compound & functional & shortest adsorbate-to-substrate Ti–N bond distance [Å] & minimum Ti-Ti bond length between adsorbate and surface [Å] & shortest adsorbate-to-substrate I–Ti bond distance [Å] & d(Ti–I) in the adsorbate [Å] & d(Ti–N) in the adsorbate [Å] & r_max(N–H), adsorbate-internal bonds [Å] \\
\hline
Ti(NH3)I2 adsorbed on N/Ti-terminated TiN(100) & rev-vdW-DF2 & 1.94 & 2.77 & 3.03 & 2.71 & 2.26 & 1.03 \\